Relaxed structures from a DFT study of a Ga vacancy near the interface of SiO2 on the polar faces of GaN

They can include metastable forms and reference structures, such as a clean host or a free molecule. Learned potentials proposed many of the starting structures, and made any amorphous part.

A periodic cell (Ga78H6N75O73Si33, net moment 3 μB), relaxed in r2SCAN:
265
Lattice="11.4786 0 0 -0.4415 11.4701 0 0.483 -0.349 25.1699" pbc="T T T"
N 2.237 8.819 0.397
N 8.4 7.173 0.475
N 4.519 11.073 0.593
N 9.307 4.148 0.678
N 6.183 4.838 0.723
N 3.152 5.695 0.685
N 0.049 6.447 0.68
N 5.349 7.96 0.659
N 1.812 0.425 0.809
N 0.933 3.429 0.828
N 10.638 9.526 0.799
N 7.643 10.304 0.814
N 10.236 1.156 0.895
N 7.12 1.881 0.885
N 4.031 2.683 0.951
Ga 7.943 5.4 1.243
Ga 1.81 7.025 1.232
Ga 10.183 7.697 1.228
Ga 4.001 9.298 1.189
Ga 3.635 0.843 1.333
Ga 11.048 4.703 1.337
Ga 4.924 6.155 1.347
Ga 7.128 8.5 1.303
Ga 0.957 10.053 1.287
Ga 6.686 0.068 1.375
Ga 8.896 2.396 1.421
Ga 2.683 3.958 1.416
Ga 0.489 1.662 1.484
Ga 5.802 3.142 1.507
Ga 9.375 10.849 1.467
N 7.965 5.438 3.239
N 1.804 6.988 3.22
N 10.156 7.718 3.216
N 3.995 9.259 3.191
N 6.657 0.066 3.333
N 3.575 0.837 3.312
N 11.052 4.665 3.298
N 4.889 6.195 3.288
N 7.095 8.478 3.258
N 0.926 10.02 3.253
N 0.486 1.62 3.404
N 8.854 2.382 3.371
N 5.77 3.134 3.422
N 2.668 3.919 3.351
N 9.316 10.789 3.391
Ga 9.28 4.178 3.949
Ga 3.119 5.709 3.929
Ga 0.024 6.462 3.879
Ga 8.412 7.202 3.915
Ga 5.312 7.987 3.894
Ga 2.247 8.756 3.901
Ga 10.642 9.484 3.914
Ga 4.44 11.024 3.93
Ga 1.811 0.322 3.959
Ga 10.187 1.111 4.005
Ga 7.095 1.849 4.001
Ga 3.984 2.622 3.991
Ga 0.901 3.414 3.988
Ga 6.216 4.939 3.964
Ga 7.536 10.256 3.957
N 1.773 0.314 5.919
N 10.165 1.081 5.947
N 7.065 1.853 5.94
N 3.963 2.618 5.947
N 0.882 3.379 5.924
N 9.259 4.155 5.902
N 6.184 4.93 5.912
N 3.116 5.678 5.877
N 0.011 6.442 5.852
N 8.392 7.199 5.883
N 5.298 7.971 5.868
N 2.226 8.749 5.864
N 10.623 9.482 5.865
N 7.51 10.246 5.921
N 4.418 11.024 5.889
Ga 6.618 0.068 6.538
Ga 11.032 4.651 6.521
Ga 1.791 6.951 6.479
Ga 10.163 7.716 6.511
Ga 7.056 8.456 6.535
Ga 3.988 9.245 6.53
Ga 0.884 10.002 6.542
Ga 9.3 10.743 6.53
Ga 3.533 0.819 6.556
Ga 0.451 1.593 6.578
Ga 8.837 2.36 6.557
Ga 5.741 3.146 6.556
Ga 2.633 3.913 6.559
Ga 7.939 5.419 6.563
Ga 4.862 6.194 6.566
N 1.807 6.933 8.403
N 6.596 0.074 8.488
N 3.509 0.811 8.524
N 0.419 1.565 8.54
N 8.821 2.333 8.494
N 5.714 3.153 8.509
N 2.586 3.907 8.508
N 11.013 4.617 8.461
N 7.906 5.399 8.518
N 4.851 6.186 8.539
N 10.147 7.707 8.467
N 7.029 8.431 8.519
N 3.978 9.247 8.491
N 0.854 9.995 8.512
N 9.288 10.696 8.48
Ga 0.037 6.416 8.985
Ga 7.49 10.232 9.045
Ga 10.108 1.014 9.15
Ga 7.047 1.874 9.134
Ga 3.927 2.643 9.081
Ga 9.247 4.122 9.128
Ga 8.386 7.178 9.124
Ga 2.193 8.702 9.068
Ga 4.409 11.02 9.141
Ga 1.737 0.3 9.174
Ga 0.833 3.352 9.198
Ga 6.148 4.911 9.242
Ga 3.084 5.67 9.193
Ga 5.263 7.966 9.199
Ga 10.598 9.449 9.215
N 0.13 6.372 10.85
N 7.514 10.447 10.916
N 3.868 2.664 10.991
N 8.578 6.966 11.042
N 2.147 8.683 10.965
N 10.038 0.9 11.065
N 7.024 1.92 11.069
N 9.234 4.104 11.057
N 3.104 5.643 11.143
N 1.748 0.297 11.186
N 0.758 3.296 11.2
N 4.959 7.952 11.173
N 4.378 11.055 11.185
N 6.11 4.894 11.264
N 10.639 9.367 11.328
Ga 3.516 0.923 11.576
Ga 10.976 4.709 11.618
Ga 6.623 0.129 11.698
Ga 8.829 2.297 11.739
Ga 10.306 7.476 11.709
Ga 0.273 1.455 11.811
Ga 5.619 3.058 11.766
Ga 2.56 3.874 11.834
Ga 7.903 5.314 11.84
Ga 1.77 6.91 11.753
Ga 3.735 9.34 11.76
Ga 0.97 9.961 11.828
Ga 9.18 10.552 11.906
Ga 4.811 6.167 11.998
O 10.603 6 13.066
O 4.993 2.249 13.323
H 1.629 7.039 13.28
O 2.291 9.839 13.303
O 7.087 0.364 13.4
O 9.451 2.447 13.446
H 2.52 3.82 13.364
O 11.376 0.661 13.457
O 8.392 9.855 13.45
O 8.175 5.315 13.621
O 4.996 6.451 13.795
Si 9.578 5.682 14.303
Si 10.212 1.361 14.386
Si 7.545 10.914 14.365
Si 5.091 2.574 14.907
Si 2.713 9.598 14.899
O 3.426 8.169 14.977
O 9.154 0.332 15.057
O 6.158 3.8 15.067
O 3.829 10.739 15.103
Si 4.172 6.745 15.153
O 9.585 7.058 15.18
O 10.171 4.548 15.259
O 3.032 5.602 15.282
O 3.606 3.001 15.421
O 6.457 10.445 15.506
O 10.909 2.051 15.658
O 5.629 1.341 15.808
O 1.111 3.948 15.904
Si 2.689 4.202 16
O 1.53 9.675 15.999
Si 5.099 11.205 16.002
O 7.523 5.926 16.133
Si 11.057 3.561 16.168
Si 6.938 4.404 16.34
Si 8.634 7.085 16.482
O 4.985 6.844 16.586
O 8.273 8.65 16.749
O 8.071 3.376 16.857
O 10.597 9.976 16.878
Si 0.642 9.656 17.367
O 5.843 4.562 17.53
O 4.743 10.844 17.538
O 2.997 4.328 17.551
Si 9.134 9.765 17.566
O 10.514 3.607 17.708
O 8.242 11.095 17.82
O 9.298 6.589 17.881
Si 5.46 6.082 17.963
Si 8.979 3.355 18.213
O 0.706 8.217 18.152
O 1.174 10.812 18.396
O 6.789 6.661 18.73
O 8.791 1.96 18.995
Si 2.983 5.022 18.982
O 4.263 6.028 19.048
Si 5.15 -0.101 19.076
Si 8.303 6.147 19.099
O 9.516 9.263 19.065
Si 8.223 0.455 19.156
O 4.19 1.21 19.218
O 8.458 4.535 19.207
O 1.646 5.906 19.207
O 6.639 0.433 19.387
Si 1.127 7.409 19.517
Si 1.418 -0.043 19.901
O 1.795 1.526 20.036
O 3.137 3.762 19.962
O 4.237 10.099 20.004
Si 3.291 2.172 20.19
O 2.36 8.226 20.154
O 10.934 11.172 20.345
Si 9.662 10.188 20.396
O 8.841 -0.284 20.469
O 8.741 6.821 20.485
O 11.371 7.221 20.581
Si 3.021 9.492 20.914
O 1.917 10.675 20.979
Si 9.954 7.471 21.328
O 9.776 9.068 21.544
O 4.002 2.17 21.634
O 5.3 -0.012 22.345
O 3.254 8.959 22.446
Si 4.803 1.437 22.802
O 9.751 6.791 22.829
O 1.123 7.601 23.433
O 5.711 8.916 23.396
O 4.877 4.421 23.483
O 11.022 4.536 23.524
O 2.279 5.001 23.521
O 6.015 2.188 23.586
O 9.703 2.194 23.594
O 8.322 4.404 23.597
O 6.964 6.536 23.606
O 1.05 1.163 23.702
Si 2.26 8.683 23.723
O 7.731 -0.278 23.788
O 4.245 6.861 23.757
O 8.3 8.61 23.755
O 1.578 10.169 23.815
Ga 5.548 10.649 23.787
O 9.858 10.632 23.83
O 3.627 1.019 23.913
Ga 6.564 3.964 23.945
Ga 0.714 5.863 23.889
Si 8.525 7.027 23.888
Si 9.737 3.733 24.022
Ga 10.789 0.873 24.095
Si 3.728 5.338 24.055
Si 5.707 7.505 24.053
Si 2.245 0.248 24.215
Si 8.388 10.134 24.215
H 7.567 1.499 25.028
H 1.425 3.021 24.974
H 11.062 9.302 24.953
H 4.592 2.36 25.106

A periodic cell (Ga78H6N75O73Si33, charge +1, net moment 4 μB), relaxed in r2SCAN:
265
Lattice="11.4786 0 0 -0.4415 11.4701 0 0.483 -0.349 25.1699" pbc="T T T"
N 2.24 8.82 0.397
N 8.402 7.174 0.477
N 4.524 11.074 0.595
N 9.31 4.149 0.681
N 6.187 4.842 0.724
N 3.157 5.696 0.686
N 0.052 6.448 0.679
N 5.351 7.962 0.658
N 1.816 0.425 0.811
N 0.936 3.43 0.829
N 10.641 9.526 0.801
N 7.646 10.306 0.817
N 10.24 1.157 0.896
N 7.123 1.884 0.885
N 4.032 2.684 0.949
Ga 7.949 5.403 1.244
Ga 1.811 7.027 1.228
Ga 10.185 7.697 1.226
Ga 4.004 9.298 1.188
Ga 3.638 0.843 1.332
Ga 11.052 4.705 1.334
Ga 4.927 6.16 1.348
Ga 7.132 8.502 1.301
Ga 0.959 10.053 1.285
Ga 6.691 0.07 1.373
Ga 8.901 2.398 1.42
Ga 2.685 3.96 1.416
Ga 0.493 1.664 1.482
Ga 5.804 3.145 1.503
Ga 9.379 10.85 1.465
N 7.968 5.441 3.241
N 1.808 6.99 3.22
N 10.16 7.72 3.217
N 3.998 9.262 3.192
N 6.66 0.069 3.334
N 3.58 0.84 3.313
N 11.056 4.668 3.298
N 4.893 6.199 3.29
N 7.098 8.481 3.259
N 0.929 10.021 3.254
N 0.49 1.623 3.405
N 8.857 2.384 3.372
N 5.773 3.137 3.421
N 2.672 3.922 3.353
N 9.319 10.791 3.393
Ga 9.284 4.181 3.947
Ga 3.122 5.713 3.928
Ga 0.028 6.465 3.877
Ga 8.416 7.205 3.915
Ga 5.317 7.991 3.895
Ga 2.251 8.759 3.9
Ga 10.646 9.485 3.912
Ga 4.445 11.026 3.929
Ga 1.815 0.324 3.956
Ga 10.192 1.113 4.002
Ga 7.099 1.851 3.999
Ga 3.988 2.624 3.99
Ga 0.905 3.416 3.987
Ga 6.22 4.941 3.963
Ga 7.54 10.258 3.955
N 1.776 0.319 5.919
N 10.167 1.086 5.948
N 7.066 1.858 5.941
N 3.965 2.623 5.948
N 0.885 3.385 5.925
N 9.262 4.162 5.903
N 6.186 4.936 5.913
N 3.119 5.684 5.879
N 0.014 6.448 5.852
N 8.394 7.205 5.885
N 5.301 7.977 5.87
N 2.229 8.755 5.865
N 10.626 9.486 5.865
N 7.511 10.252 5.922
N 4.421 11.029 5.892
Ga 6.621 0.071 6.541
Ga 11.035 4.658 6.52
Ga 1.792 6.957 6.478
Ga 10.165 7.722 6.511
Ga 7.058 8.463 6.538
Ga 3.989 9.251 6.532
Ga 0.886 10.008 6.543
Ga 9.301 10.748 6.528
Ga 3.535 0.825 6.557
Ga 0.454 1.599 6.576
Ga 8.839 2.369 6.553
Ga 5.742 3.153 6.556
Ga 2.635 3.919 6.559
Ga 7.941 5.427 6.562
Ga 4.864 6.201 6.567
N 1.809 6.939 8.404
N 6.599 0.079 8.496
N 3.511 0.818 8.524
N 0.424 1.572 8.54
N 8.82 2.342 8.489
N 5.714 3.16 8.509
N 2.587 3.914 8.511
N 11.016 4.624 8.461
N 7.907 5.407 8.518
N 4.853 6.194 8.541
N 10.15 7.714 8.469
N 7.031 8.441 8.525
N 3.979 9.254 8.493
N 0.856 10.002 8.514
N 9.292 10.702 8.478
Ga 0.04 6.423 8.988
Ga 10.11 1.021 9.136
Ga 7.048 1.881 9.134
Ga 3.929 2.646 9.083
Ga 9.249 4.13 9.126
Ga 8.389 7.185 9.125
Ga 2.197 8.708 9.07
Ga 7.499 10.238 9.054
Ga 4.409 11.025 9.147
Ga 1.742 0.305 9.18
Ga 0.834 3.357 9.2
Ga 6.149 4.918 9.245
Ga 3.087 5.677 9.195
Ga 5.266 7.974 9.205
Ga 10.601 9.454 9.219
N 0.131 6.381 10.851
N 7.527 10.468 10.93
N 10.034 0.915 11.048
N 3.866 2.675 10.992
N 8.579 6.976 11.043
N 2.147 8.689 10.966
N 7.022 1.931 11.069
N 9.235 4.114 11.055
N 3.104 5.65 11.144
N 1.752 0.306 11.192
N 0.753 3.299 11.205
N 4.957 7.961 11.178
N 4.377 11.062 11.187
N 6.108 4.901 11.263
N 10.641 9.376 11.332
Ga 3.523 0.937 11.598
Ga 10.975 4.721 11.623
Ga 6.618 0.142 11.699
Ga 8.827 2.314 11.732
Ga 10.306 7.483 11.716
Ga 0.273 1.459 11.808
Ga 5.617 3.071 11.772
Ga 2.56 3.885 11.837
Ga 7.901 5.325 11.839
Ga 1.768 6.919 11.758
Ga 3.73 9.348 11.774
Ga 0.972 9.967 11.836
Ga 9.21 10.585 11.922
Ga 4.81 6.176 12.006
O 10.599 6.004 13.066
O 4.985 2.228 13.314
H 1.628 7.043 13.285
O 2.293 9.839 13.302
O 7.071 0.359 13.405
O 11.318 0.603 13.419
O 9.438 2.431 13.441
H 2.511 3.826 13.367
O 8.384 9.879 13.452
O 8.173 5.312 13.616
O 5.001 6.45 13.798
Si 9.574 5.677 14.305
Si 10.2 1.346 14.379
Si 7.522 10.922 14.386
Si 5.085 2.567 14.904
Si 2.708 9.592 14.904
O 6.159 3.786 15.049
O 3.429 8.167 14.969
O 9.141 0.329 15.072
O 3.818 10.74 15.103
O 10.164 4.527 15.241
Si 4.178 6.746 15.159
O 9.586 7.051 15.182
O 3.04 5.602 15.291
O 3.6 3 15.405
O 6.44 10.441 15.516
O 10.941 2.038 15.619
O 5.62 1.336 15.808
O 1.109 3.957 15.884
Si 2.687 4.2 16
O 1.521 9.666 15.996
Si 5.079 11.203 16.013
O 7.528 5.909 16.125
Si 11.062 3.548 16.15
Si 6.936 4.389 16.33
Si 8.632 7.073 16.485
O 4.996 6.851 16.585
O 8.265 8.637 16.746
O 8.063 3.357 16.848
O 10.587 9.961 16.874
Si 0.633 9.648 17.367
O 5.832 4.552 17.509
O 4.721 10.84 17.544
O 2.983 4.301 17.554
Si 9.127 9.749 17.568
O 10.511 3.579 17.685
O 8.231 11.078 17.818
O 9.3 6.578 17.88
Si 5.461 6.072 17.958
Si 8.977 3.335 18.201
O 0.705 8.211 18.154
O 1.162 10.807 18.393
O 6.792 6.639 18.728
O 8.793 1.942 18.986
Si 2.977 5.014 18.978
O 4.258 6.017 19.035
Si 5.14 -0.101 19.082
Si 8.307 6.129 19.099
O 9.511 9.249 19.066
Si 8.216 0.442 19.152
O 4.182 1.211 19.224
O 8.464 4.517 19.196
O 1.643 5.9 19.202
O 6.631 0.432 19.381
Si 1.126 7.402 19.518
Si 1.404 -0.049 19.897
O 1.78 1.521 20.031
O 3.13 3.76 19.969
O 4.233 10.103 20.017
Si 3.272 2.169 20.187
O 2.36 8.216 20.161
O 10.922 11.162 20.347
Si 9.652 10.176 20.396
O 8.744 6.798 20.488
O 8.387 11.171 20.467
O 11.373 7.216 20.585
Si 3.011 9.489 20.912
O 1.906 10.67 20.976
Si 9.953 7.461 21.326
O 9.764 9.056 21.545
O 3.972 2.16 21.639
O 5.345 0.009 22.338
O 3.254 8.977 22.452
Si 4.793 1.442 22.796
O 9.756 6.789 22.834
O 1.129 7.595 23.43
O 5.707 8.917 23.395
O 4.882 4.42 23.482
O 11.031 4.527 23.526
O 2.282 4.993 23.526
O 6 2.208 23.578
O 9.698 2.19 23.604
O 8.333 4.409 23.596
O 6.965 6.531 23.609
O 1.057 1.169 23.709
Si 2.256 8.684 23.722
O 7.732 -0.276 23.794
O 4.252 6.855 23.751
O 8.293 8.608 23.761
O 1.559 10.163 23.823
Ga 5.552 10.647 23.794
O 9.861 10.63 23.832
O 3.641 0.984 23.909
Ga 6.577 3.992 23.944
Ga 0.716 5.86 23.883
Si 8.529 7.025 23.888
Si 9.743 3.731 24.023
Ga 10.794 0.872 24.09
Si 3.728 5.336 24.057
Si 5.71 7.506 24.051
Si 2.242 0.241 24.217
Si 8.391 10.133 24.215
H 7.581 1.5 25.029
H 1.428 3.024 24.975
H 11.065 9.303 24.954
H 4.592 2.363 25.104

A periodic cell (Ga78H6N75O73Si33, net moment 1 μB), relaxed in r2SCAN:
265
Lattice="11.4786 0 0 -0.4415 11.4701 0 0.483 -0.349 25.1699" pbc="T T T"
N 2.237 8.819 0.398
N 8.4 7.173 0.475
N 4.519 11.072 0.593
N 9.307 4.147 0.678
N 6.183 4.838 0.723
N 3.152 5.694 0.685
N 0.049 6.446 0.68
N 5.348 7.959 0.659
N 1.811 0.424 0.809
N 0.932 3.428 0.828
N 10.638 9.525 0.799
N 7.643 10.304 0.814
N 10.236 1.156 0.895
N 7.12 1.881 0.884
N 4.031 2.683 0.951
Ga 7.943 5.4 1.243
Ga 1.809 7.025 1.232
Ga 10.182 7.696 1.228
Ga 4.001 9.297 1.19
Ga 3.635 0.842 1.333
Ga 11.048 4.702 1.337
Ga 4.924 6.155 1.347
Ga 7.128 8.5 1.302
Ga 0.956 10.052 1.287
Ga 6.686 0.068 1.375
Ga 8.896 2.396 1.421
Ga 2.682 3.957 1.417
Ga 0.489 1.661 1.485
Ga 5.801 3.142 1.507
Ga 9.375 10.848 1.466
N 7.964 5.438 3.238
N 1.804 6.987 3.22
N 10.156 7.717 3.216
N 3.994 9.258 3.191
N 6.657 0.066 3.333
N 3.575 0.837 3.312
N 11.052 4.664 3.298
N 4.889 6.195 3.288
N 7.094 8.478 3.258
N 0.925 10.019 3.254
N 0.486 1.62 3.404
N 8.854 2.381 3.371
N 5.769 3.133 3.422
N 2.667 3.919 3.352
N 9.316 10.788 3.391
Ga 9.279 4.178 3.949
Ga 3.118 5.709 3.929
Ga 0.023 6.462 3.88
Ga 8.412 7.201 3.915
Ga 5.312 7.987 3.894
Ga 2.246 8.756 3.901
Ga 10.641 9.483 3.914
Ga 4.44 11.023 3.93
Ga 1.811 0.322 3.959
Ga 10.187 1.111 4.005
Ga 7.095 1.848 4.001
Ga 3.984 2.621 3.992
Ga 0.901 3.413 3.989
Ga 6.215 4.938 3.964
Ga 7.536 10.255 3.957
N 1.772 0.314 5.919
N 10.164 1.08 5.947
N 7.065 1.853 5.94
N 3.963 2.617 5.947
N 0.882 3.378 5.924
N 9.259 4.155 5.902
N 6.183 4.93 5.912
N 3.115 5.678 5.877
N 0.011 6.442 5.852
N 8.392 7.198 5.882
N 5.298 7.971 5.867
N 2.226 8.749 5.864
N 10.623 9.481 5.865
N 7.509 10.246 5.92
N 4.417 11.023 5.889
Ga 6.618 0.067 6.538
Ga 11.032 4.651 6.521
Ga 1.791 6.951 6.479
Ga 10.163 7.716 6.511
Ga 7.056 8.455 6.534
Ga 3.988 9.245 6.53
Ga 0.884 10.001 6.543
Ga 9.299 10.742 6.531
Ga 3.533 0.818 6.556
Ga 0.45 1.592 6.578
Ga 8.836 2.36 6.557
Ga 5.74 3.146 6.556
Ga 2.632 3.913 6.559
Ga 7.939 5.419 6.562
Ga 4.862 6.194 6.566
N 1.806 6.933 8.403
N 6.595 0.073 8.488
N 3.509 0.811 8.524
N 0.418 1.565 8.541
N 8.82 2.332 8.493
N 5.714 3.152 8.509
N 2.586 3.907 8.508
N 11.013 4.617 8.461
N 7.906 5.398 8.517
N 4.851 6.186 8.538
N 10.147 7.707 8.468
N 7.029 8.43 8.517
N 3.978 9.247 8.491
N 0.853 9.995 8.512
N 9.287 10.695 8.481
Ga 0.037 6.416 8.986
Ga 7.489 10.231 9.045
Ga 7.047 1.874 9.134
Ga 3.926 2.643 9.081
Ga 9.247 4.122 9.127
Ga 8.386 7.178 9.124
Ga 2.193 8.702 9.068
Ga 4.409 11.021 9.142
Ga 1.737 0.299 9.175
Ga 10.107 1.013 9.15
Ga 0.832 3.351 9.198
Ga 6.147 4.91 9.242
Ga 3.084 5.67 9.192
Ga 5.265 7.966 9.198
Ga 10.597 9.448 9.217
N 0.129 6.372 10.85
N 7.509 10.44 10.918
N 3.866 2.665 10.991
N 8.575 6.967 11.042
N 2.149 8.684 10.966
N 10.036 0.897 11.065
N 7.023 1.919 11.068
N 9.234 4.103 11.057
N 3.105 5.646 11.142
N 1.747 0.297 11.185
N 0.758 3.294 11.201
N 4.968 7.956 11.173
N 4.377 11.057 11.185
N 6.109 4.893 11.263
N 10.639 9.367 11.328
Ga 3.515 0.925 11.578
Ga 10.976 4.708 11.618
Ga 6.622 0.128 11.699
Ga 8.828 2.296 11.739
Ga 10.305 7.476 11.709
Ga 0.271 1.453 11.81
Ga 5.618 3.058 11.765
Ga 2.559 3.876 11.833
Ga 7.903 5.313 11.838
Ga 1.77 6.911 11.753
Ga 3.737 9.341 11.759
Ga 0.97 9.961 11.829
Ga 9.179 10.55 11.908
Ga 4.812 6.168 11.997
O 10.602 5.999 13.066
O 4.991 2.248 13.322
H 1.631 7.04 13.28
O 2.289 9.841 13.303
O 7.09 0.367 13.399
O 9.455 2.448 13.444
H 2.522 3.831 13.364
O 11.374 0.657 13.455
O 8.395 9.858 13.455
O 8.173 5.317 13.619
O 4.995 6.446 13.794
Si 9.576 5.682 14.303
Si 10.213 1.361 14.386
Si 7.547 10.917 14.367
Si 5.09 2.577 14.905
Si 2.715 9.6 14.898
O 3.432 8.173 14.97
O 9.153 0.338 15.061
O 6.161 3.799 15.063
O 3.829 10.743 15.101
Si 4.175 6.749 15.154
O 9.585 7.059 15.179
O 10.165 4.547 15.259
O 3.033 5.61 15.297
O 3.606 3.007 15.418
O 6.457 10.449 15.507
O 10.917 2.053 15.654
O 5.626 1.344 15.809
O 1.109 3.958 15.898
Si 2.688 4.205 16.002
O 1.534 9.673 16.001
Si 5.098 11.208 16.002
O 7.525 5.925 16.132
Si 11.058 3.562 16.165
Si 6.938 4.403 16.338
Si 8.636 7.086 16.482
O 4.992 6.853 16.584
O 8.274 8.65 16.75
O 8.068 3.375 16.858
O 10.599 9.974 16.877
Si 0.644 9.655 17.367
O 5.839 4.563 17.523
O 4.74 10.847 17.538
O 2.988 4.314 17.557
Si 9.137 9.765 17.566
O 10.514 3.606 17.705
O 8.245 11.095 17.821
O 9.299 6.589 17.88
Si 5.461 6.084 17.959
Si 8.979 3.354 18.212
O 0.707 8.216 18.153
O 1.175 10.812 18.396
O 6.789 6.659 18.729
O 8.792 1.959 18.995
Si 2.982 5.02 18.982
O 4.26 6.029 19.039
Si 5.15 -0.1 19.076
Si 8.304 6.147 19.099
O 9.519 9.264 19.065
Si 8.224 0.455 19.156
O 4.193 1.213 19.22
O 8.459 4.535 19.206
O 1.646 5.905 19.209
O 6.641 0.432 19.386
Si 1.128 7.409 19.518
Si 1.419 -0.042 19.901
O 1.797 1.527 20.035
O 3.142 3.765 19.969
O 4.237 10.1 20.004
Si 3.292 2.174 20.192
O 2.361 8.226 20.155
O 10.935 11.173 20.346
Si 9.663 10.188 20.396
O 8.842 -0.284 20.469
O 8.742 6.821 20.485
O 11.372 7.22 20.581
Si 3.021 9.493 20.915
O 1.918 10.676 20.979
Si 9.954 7.471 21.328
O 9.777 9.068 21.544
O 4 2.169 21.637
O 5.3 -0.013 22.345
O 3.254 8.959 22.446
Si 4.804 1.436 22.804
O 9.751 6.791 22.829
O 1.123 7.601 23.434
O 5.711 8.916 23.396
O 4.876 4.42 23.484
O 11.022 4.536 23.524
O 2.279 5.001 23.521
O 6.017 2.187 23.586
O 9.703 2.193 23.594
O 8.322 4.404 23.597
O 6.964 6.536 23.606
O 1.051 1.163 23.703
Si 2.259 8.683 23.723
O 7.73 -0.279 23.788
O 4.245 6.86 23.757
O 8.3 8.61 23.755
O 1.577 10.169 23.816
Ga 5.548 10.648 23.788
O 9.858 10.632 23.831
O 3.628 1.018 23.914
Ga 6.564 3.963 23.945
Ga 0.714 5.863 23.89
Si 8.525 7.026 23.888
Si 9.737 3.732 24.022
Ga 10.79 0.873 24.094
Si 3.728 5.337 24.055
Si 5.706 7.505 24.054
Si 2.245 0.248 24.216
Si 8.388 10.134 24.215
H 7.567 1.499 25.028
H 1.425 3.021 24.974
H 11.062 9.301 24.953
H 4.591 2.36 25.107
